compound	space group	system	functional	remark	result
TaNb3V2C6	C2/m	neutral native C interstitial (C_i), 36-atom host supercell	DFT-PBEsol	-	density of states within about 0.4 eV of the Fermi level 0.413 states/eV per atom
GeSi2 (100) surface	C2/m	H-terminated 17.5 Å slab	DFT-HSE06	-	electron affinity 3.51 eV
Sn2In2Se5	Cm	-	DFT-PBEsol	-	lattice constant a 12.71 Å; lattice constant b 5.794 Å; lattice constant c 9.044 Å; density 6.104 g/cm³; mean distance to the nearest neighbour 2.748 Å; mean distance from In to its 6 nearest neighbours 2.829 Å
Sr4Sn2BiSbP4	Fmm2	Ca-on-Sr substitution (Ca_Sr) (next to 5 P and 1 Sn), 1 of 8 replaced	DFT-r2SCAN	-	density of states within about 0.4 eV of the Fermi level 0.259 states/eV per atom
Re2MoO9	Cmmm	-	DFT-PBE	doubtful	density of states within about 0.4 eV of the Fermi level 0.312 states/eV per atom
Cd2Sn2GeO8	P-1	Sb substituting for Sn, 1 in 4	DFT-r2SCAN	doubtful	substitution energy 1.50 eV
Ga4TeSe2S	P3m1	-	PBE+D3(BJ)	-	energy of formation -0.50 eV/atom
hafnium zirconate (010) surface	P21/m	7.1 Å thick film	DFT-PBEsol	-	electron affinity 2.36 eV
BaSrHf2O6	Cmcm	-	DFT-PBE	-	energy of formation -3.40 eV/atom
titanium(IV) oxide(B)	-	(100)-oriented surface, 17.6 Å thick film	DFT-PBE	-	mean distance to the nearest neighbour 1.856 Å; distance between the film's outermost nuclei 16.05 Å; shortest distance between two atoms 1.735 Å
spinel ZnIn2O4	Fd-3m	neutral In vacancy, 28-atom cell	DFT-PBE	-	calculated widest gap near the Fermi level 1.084 eV; calculated gap between filled and empty levels 0.000 eV
Ce2Al2GeSi	Imm2	-	DFT-PBE	-	volume 21.9 Å³/atom